1. tetragonal BaAg2As4 (I4/mmm): HSE06 hybrid DFT calculated band gap 0.00 eV
2. monoclinic MoO(OH)2 (Cc): r2SCAN+D4 calculated minimum direct band gap 0.75 eV